DFT results

HSE run on α-Al2O3, O-site C (CO), charge +1, spin 1/2, about C1 symmetry, nucleus: Al with 5 O at 1.85 to 2.00 Å and 1 C at 2.06 Å, 2.06 Å from the atom with the most spin (remark: this charge is never the stable one) finished: e²qQ/h of ²⁷Al = -4.12 MHz, quadrupolar asymmetry parameter ηQ = 0.73, spin density integrated over the atom's Voronoi cell = 0.035 electrons, PAW-sphere s spin population of the atom = 0.006 electrons, net p-electron spin within the atom's projector augmented-wave sphere = 0.013 electrons, integrated d spin density inside the atomic PAW sphere = 0.008 electrons